Simulation summary

With r2SCAN+rVV10, we obtain for a sheet of 2H-WSSe [P63mc] (3 layers) a hole eff. mass (directional harmonic avg.) of 1.134 m_e.

Calculations on TlF-I [P4/nmm] with rev-vdW-DF2 (remark: doubtful) yield a hole eff. mass (directional harmonic avg.) of 0.946 m_e.

With PW91, we obtain for potassium lanthanum titanium oxide (KLaTi2O6) [Fm-3m] (remark: doubtful) a hole eff. mass (directional harmonic avg.) of 1.320 m_e.

With DFT-PBEsol, we obtain for magnesium zinc fluoride (MgZnF4) [I4_1md] (remark: doubtful) a hole eff. mass (directional harmonic avg.) of 2.913 m_e.

Calculations on an isolated sheet of 1T-HfS2 (2 layers) with DFT (LDA) yield a hole eff. mass (directional harmonic avg.) of 0.241 m_e.

Calculations on Mg6P3Br2Cl [R32] with DFT-PBE (remark: doubtful) yield a hole eff. mass (directional harmonic avg.) of 0.534 m_e.

Calculations on indium aluminum gallium oxide (InAlGa2O6) [R3] with DFT-PBE (remark: doubtful) yield a hole eff. mass (directional harmonic avg.) of 1.628 m_e.

Calculations on KRbGeF6 [P3m1] with DFT-PBE (remark: doubtful) yield a hole eff. mass (directional harmonic avg.) of 8.218 m_e, a Voigt–Reuss–Hill shear modulus of 6.77 GPa, an E_Hill of 14.00 GPa, a stiffness matrix element C11 of 38.92 GPa, a stiffness matrix element C12 of 9.31 GPa and a stiffness matrix element C13 of -4.42 GPa.